First-principles data

r2SCAN+rVV10 predicts that Ag5Br4F2 (C2/m) has a ρλ along the worst axis of 169 ×10⁻¹⁶ Ω m².

DFT-r2SCAN gives Ca3Au (Cmcm) a ρλ along the worst axis of 22.7 ×10⁻¹⁶ Ω m².

r2SCAN+rVV10 gives LaY4Bi5 (Immm) a ρλ along the worst axis of 87.1 ×10⁻¹⁶ Ω m².

DFT-r2SCAN gives Zr2Rh3Pt3 (Pmmm) a ρλ along the worst axis of 12.2 ×10⁻¹⁶ Ω m².

DFT-r2SCAN gives Mg4PtSi2 (R-3m) a ρλ along the worst axis of 19.8 ×10⁻¹⁶ Ω m².

DFT-r2SCAN predicts that YRh2IrGa4 (R-3m) has a ρλ along the worst axis of 50.8 ×10⁻¹⁶ Ω m².

DFT-r2SCAN gives BaPtSnSi2 (I4mm) a ρλ along the worst axis of 25.7 ×10⁻¹⁶ Ω m².

DFT-r2SCAN gives MoNiGa (Imma) a ρλ along the worst axis of 18.8 ×10⁻¹⁶ Ω m².